PET-OMAD-S (machine-learned potential) run on Mo3CB2 in #38 finished: lowest optical phonon at the zone centre (negative if imaginary) = 158.9 cm⁻¹
PBE+D3(BJ) run on Al4Se3S in P3m1, -0.8% biaxial strain in the (0001) plane finished: lowest optical phonon at the zone centre (negative if imaginary) = 21.54 cm⁻¹, mean electronic relative permittivity = 6.668, long-wavelength refractive index (mean over directions) = 2.582, birefringence (extraordinary less ordinary index) = -0.326